DFT results

NdFeO3 (R-3c) by r²SCAN+U (remark: 4f moments left out) -> net magnetic moment μ 0.00 μ_B/atom
CaMnSiO4F (P-1) by r2SCAN meta-GGA -> crystal density 3.62 g cm⁻³, cohesive energy 5.76 eV/atom
Rb2SrMn4P4 (Amm2) by HSE06 hybrid DFT -> calculated bandgap energy 1.07 eV
MgCo2Be8Si (P-4m2) by r2SCAN meta-GGA -> shear modulus G 159 GPa, elastic modulus (E) 353 GPa
BaCr2RuO6 (Ama2) by r²SCAN+U -> E_form -2.22 eV/atom
GaMo3N5 (R-3m) by r2SCAN meta-GGA -> crystal density 7.08 g cm⁻³, energy relative to competing phases 298 meV/atom, cohesive energy 5.14 eV/atom, DOS at E_F 0.44 per eV per atom
Fe6Al9Ge (P4/nmm) by r2SCAN meta-GGA -> volume 12.5 Å3/atom
CuV2O5 (Pmmn) by r²SCAN linear response -> θ_CW (linear response) 177 K, linear-response MFA antiferromagnetic transition temperature T_N 250 K
NdPd3H4 (C2) by r²SCAN+rVV10 (remark: 4f moments left out) -> net magnetic moment μ 0.00 μ_B/atom
Mg2HfCrC2N2 (P6_3/mmc) by r2SCAN meta-GGA -> crystal density 6.45 g cm⁻³, cohesive energy 5.54 eV/atom, DOS at E_F 0.084 per eV per atom
Bi2NiO5 (Pbam) by r²SCAN+U+rVV10 -> volume 13.3 Å3/atom
AgBi2Te4 (P3m1) by r²SCAN+rVV10 -> E_form -0.19 eV/atom